We ran MACE-MPA-0 (machine-learned potential) on B1 HfC (at 10 GPa) (remark: without LO-TO splitting) and found that its highest-frequency Γ mode without LO–TO splitting is 421 cm-1.
We ran PBE+D3 on ordered Sn0.5Ge0.25Si0.25 (P-4m2) (at 3 GPa) (remark: without LO-TO splitting) and found that its highest-frequency Γ mode without LO–TO splitting is 348 cm-1.